Computed values

1. BaSr3Cd2Sb4 (space group No. 8): r2SCAN hole mass (harmonic mean over directions) 0.259 m_e, highest zone-centre vibration of the computed cell 144.6 cm⁻¹, energy of mixing from Ba2CdSb2 and Sr2CdSb2 in the Cmc21 structure 16.08 meV/atom